Q: What does HSE06-D3(BJ)//r²SCAN+rVV10 give for the etch step (*O)(*Si)(*SiF)SiF + HF(g) → (*O)(*Si)SiF2 + *SiHF (HF breaking the Si-Si dimer bond; O inserted in one of its back bonds) on (2×1) Si(100) with one fluorine atom chemisorbed on each atom of the surface dimers (in-plane cell area of 1.18 nm²) (remark: r2SCAN+rVV10 missed its lab check on barriers)?
A: The activation barrier (from the adsorbed state) is 1.68 eV.

Q: What does rev-vdW-DF2//r²SCAN+rVV10 give for the reaction O-W(NtBu)2(NMe2)* + H2S → O-W(NtBu)2(SH)* + HNMe2 (co-reactant's ligand exchange; following O-H* + W(NtBu)2(NMe2)2 → O-W(NtBu)2(NMe2)* + HNMe2; the grafted W is bonded to one O of the surface) on (101) surface of α-cristobalite SiO2 with 4.9 Q³ silanols per nm² (simulation cell of area 1.63 nm²) (remark: r2SCAN+rVV10 missed its lab check on barriers; a lower path may exist)?
A: The activation barrier (from the adsorbed state) is 1.04 eV, the transition-state energy (relative to the separated reactants) is 0.55 eV and the reverse barrier (from the adsorbed products) is 1.28 eV.

Q: What does ωB97M-V//r²SCAN+rVV10 give for the ligand transfer O* + COCl2 → O-COCl* + Cl*, which hands Cl to a top Hf atom (originally bonded to 6 O) on unmodified (-111) face of monoclinic-phase HfO2 (cell area 1.31 nm²) (remark: not checked against measurements; a lower path may exist; the saddle may be that of another motion)?
A: The activation barrier (from the adsorbed state) is 0.19 eV, the transition-state energy (relative to the separated reactants) is -0.76 eV, the reverse barrier is 2.33 eV and the overall barrier (largest rise from any state to a later one) is 0.19 eV.

Q: What does HSE06-D3(BJ)//r²SCAN+rVV10 with a ωB97M-V cluster correction give for the etch step (*Ge)GeHF2 + HF(g) → *GeH + GeHF3(g) (HF breaking the last Ge-Ge back bond) on H/Ge(111) at a coverage of one H on every top-layer Ge atom (in-plane cell area of 1.25 nm²) (remark: r2SCAN+rVV10 missed its lab check on barriers)?
A: The activation barrier (from the adsorbed state) is 2.08 eV, the transition-state energy (relative to the separated reactants) is 1.74 eV and the reverse barrier (from the adsorbed products) is 1.87 eV.

Q: What does r²SCAN+rVV10 give for the reaction Se-Se + CH3OH → Se-OCH3 + H-Se of one molecule with one Se-Se bond in non-crystalline GeSe2 (one 2.34 Å bond taken as representative, with the attacked Se bonded to 1 Se and 1 Ge and the leaving Se bonded to 1 Se and 1 Ge at an angle of 98° to the bond) (remark: barely checked against measurements; a learned potential made the glass; other bonds change too; probably about 0.2 eV too low, to judge by coupled cluster on molecules)?
A: The activation barrier (from the molecule's lowest state beside the bond) is 2.31 eV.

Q: What does HSE06-D3(BJ)//r²SCAN+rVV10 give for the ligand transfer F* + CF3COOH → CF3COO* + HF, which hands CF3COO to a top La atom (originally bonded to 9 F) on (0001) surface of LaF3 (cell area 1.33 nm²) (remark: r2SCAN+rVV10 missed its lab check on barriers; a lower path may exist; the barrier may be largely the molecule's release from another site; the saddle covers only part of the step; the saddle may be that of another motion)?
A: The activation barrier (from the adsorbed state) is 0.49 eV, the transition-state energy (relative to the separated reactants) is -0.52 eV, the reverse barrier (from the adsorbed products) is 0.36 eV and the overall barrier (largest rise from any state to a later one, desorption included) is 0.75 eV.

Task: estimate the rev-vdW-DF2//r²SCAN+rVV10 result for the reaction SiH4(g) → SiH3* + H* (dissociative adsorption) at the two atoms of one dimer (bare Ge and bare Ge) on clean Ge(3 ML)/Si(001)-(2×1) (surface supercell of 2.36 nm²) (remark: r2SCAN+rVV10 missed its lab check on barriers).
Answer: activation barrier (from the adsorbed state) 0.83 eV, transition-state energy (relative to the separated reactants) 0.50 eV, reverse barrier 1.62 eV and overall barrier (largest rise from any state to a later one) 0.83 eV

Task: estimate the RPBE//r²SCAN+rVV10 result for the etch step (*NH)(*O)Si(OH)2 + H2O(g) → (*NH)Si(OH)3 + *OH (H2O breaking the Si-O back bond, with a neighbouring group of the surface as the proton's relay; once the site has reacted with 1 H2O) on amorphous Si2N2O with 1.7 NH2, 3.4 OH and 3.4 NH per nm² (at the Si that starts bonded to O at 1.62, O at 1.63, O at 1.66 and N at 1.71 Å, whose 1.66 Å bond breaks, 1.18 nm² cell) (remark: r2SCAN+rVV10 missed its lab check on barriers; its edge-sharing tetrahedra may be unusually reactive; one patch of a glass that a learned potential made; one site of one small amorphous model; the surface is metastable, as it has a lower form).
Answer: activation barrier (from the adsorbed state) 2.22 eV, transition-state energy (relative to the separated reactants) 1.79 eV and reverse barrier 1.17 eV

Task: estimate the rev-vdW-DF2//r²SCAN+rVV10 result for the reaction Sb(CH3)3(g) → Sb(CH3)2* + CH3* (dissociative adsorption) at two atoms of one trimer (bare As and bare As) on (111)B-oriented GaAs with a clean 2×2 surface (surface supercell of 1.66 nm²) (remark: r2SCAN+rVV10 missed its lab check on barriers; a lower path may exist).
Answer: activation barrier (from the adsorbed state) 2.32 eV, transition-state energy (relative to the separated reactants) 1.84 eV and overall barrier (largest rise from any state to a later one) 2.32 eV

Q: What does HSE06-D3(BJ)//r²SCAN+rVV10 with a CCSD(T) cluster correction give for the etch step (*N)Si(OH)3 + H2O(g) → *NH + Si(OH)4(g) (H2O breaking the last Si-N back bond, with a neighbouring group of the surface as the proton's relay; once the site has reacted with 2 H2O) on β-Si3N4(0001) with 6.0 OH and 6.0 NH per nm² (1.50 nm² cell) (remark: r2SCAN+rVV10 missed its lab check on barriers; the reference surface relaxed to a lower form; the surface is metastable, as it has a lower form)?
A: The activation barrier (from the adsorbed state) is 1.91 eV, the transition-state energy (relative to the separated reactants) is 1.32 eV and the reverse barrier (from the adsorbed products) is 2.03 eV.

Q: What does RPBE//r²SCAN+rVV10 give for the ligand transfer F* + TiCl4 → Cl* + TiFCl3, which hands Cl to a top In atom (originally bonded to 6 F; already with 2 Cl in place of as many F) on (01-12) surface of InF3 (cell area 1.17 nm²) (remark: r2SCAN+rVV10 missed its lab check on barriers; a lower path may exist; no saddle was found; the ligand ends on another atom)?
A: The activation barrier (from the adsorbed state) is -0.17 eV.

Task: estimate the rev-vdW-DF2//r²SCAN+rVV10 result for the reaction O-H* + Sn(hmds)2 → O-Sn(hmds)* + SiMe3(NHSiMe3) (first ligand exchange; hmds = bis(trimethylsilyl)amido) on hydroxylated rutile SnO2(110), with 4.7 terminal OH and 4.7 bridging OH per nm² (1.29 nm² cell) (remark: r2SCAN+rVV10 missed its lab check on barriers; crowded by its periodic images; other bonds change too; sensitive to the slab's thickness).
Answer: activation barrier (from the adsorbed state) 0.26 eV, transition-state energy (relative to the separated reactants) -0.88 eV and reverse barrier (from the adsorbed products) 0.72 eV